Simulation summary

ordered TlIn0.5Ga0.5Se2 (I-42m) | revTPSS | alloy formation enthalpy from the I4/mcm parent compounds TlInSe2 and TlGaSe2: 1.634 meV/atom